A Ga atom (bonded to 4 O at 1.80 to 1.94 Å) in amorphous Ga-Zn-O with Ga:Zn = 5:1 (pristine structure from quench run 8) was studied in r2SCAN with semicore states (remark: such values missed their lab check; a learned potential made the glass), where its ⁷¹Ga C_Q equals 19.0 MHz.